alpha-Al2O3, C_O-H_i complex, spin-polarized, total moment 0 μB at charge state +3 and 1 μB at charge state +2, not the lowest-energy structure but a metastable one at charge state +2 by HSE06 + one-dimensional multiphonon theory (remark: it has rearranged away from the named sites; one charge is never the lowest (negative U); the carrier changes its orbital on the way; one vibration describes it poorly; from an extrapolated curve; such values missed their lab check badly, and real capture can be far faster) → direct NMP electron capture cross section, 300 K, charge state +3 5.1e-14 cm², direct NMP electron capture cross section, 150 K, charge state +3 9.6e-14 cm², direct NMP electron capture cross section, 450 K, charge state +3 3.9e-14 cm², electron capture coefficient Cn at 300 K by direct multiphonon capture, initial charge state +3 9.6e-07 cm³/s, activation energy of the electron capture cross-section near 300 K, charge state +3 -0.02 eV
tetragonal SrTiO3, Ag_Ti, total spin moment of 1 μB in the -2 charge state and 0 μB in the -3 charge state by DD-r2SCAN + one-dimensional multiphonon theory with HSE06 coupling (remark: depends on the cell's size; may include a distortion of the host itself; such values missed their lab check badly, and real capture can be far faster) → direct NMP electron capture cross section, 300 K, charge state -2 6.1e-16 cm²
rutile SnO2 (P42/mnm), Cd on Sn's site, net spin 2 μB at charge 0 and 1 μB at charge -1 by r2SCAN + one-dimensional multiphonon theory with HSE06 coupling (remark: the carrier changes its orbital on the way; from an extrapolated curve; other routes probably dominate; such values missed their lab check badly, and real capture can be far faster) → direct NMP electron capture cross section, 300 K, charge state 0 3e-19 cm²
beta-Si3N4 (P63/m), C on N's site next to interstitial H, on the N site with 3 Si neighbours at a mean 1.73 Å, net spin 0 μB at charge +2 and 1 μB at charge +1, in a metastable form at charge +1 by HISS + one-dimensional multiphonon theory with HSE06 coupling (remark: one charge is never the lowest (negative U); the pair isn't bound at some charges; one vibration describes it poorly; such values missed their lab check badly, and real capture can be far faster) → direct multiphonon hole capture cross-section at 300 K, charge state +1 1.6e-22 cm²